First-principles data

formula & symmetry & system & theory & formation energy of the defect with the Fermi level at mid-gap, under growth conditions that favour it [eV] \\
\hline
Mo₂SiTeSe₃S₂ & P2₁/c & H interstitial defect & the study of a defect (r2SCAN+rVV10, against HSE06's band edges) & 1.37 \\